Calculated properties

r²SCAN+rVV10 gives GaN(0001), with OH on three in four of the top Ga atoms and H2O on the rest, after adsorbing 5.7 HCl per nm² (1.05 nm² cell) (remark: a rebuilt layer, which a real surface needn't reach; from a provisional projection; the polar slab has an unscreened field; the starting surface has a lower form) a mean ICOHP of the intact back bonds to Ga before the modification (surface N bonded to 1 H of the added atoms) of -5.77 eV and a mean ICOHP of the intact back bonds to Ga after the modification (surface N bonded to 1 H of the added atoms) of -5.75 eV.
r²SCAN+rVV10 gives rearranged bare β-Ga2O3(010) after HF adsorption to a coverage of 5.1 nm⁻² (1.37 nm² cell) (remark: a rebuilt layer, which a real surface needn't reach; from a provisional projection) a mean ICOHP of the intact back bonds to Ga before the modification (surface O bonded to 1 H of the added atoms) of -5.88 eV and a mean ICOHP of the intact back bonds to Ga after the modification (surface O bonded to 1 H of the added atoms) of -5.37 eV.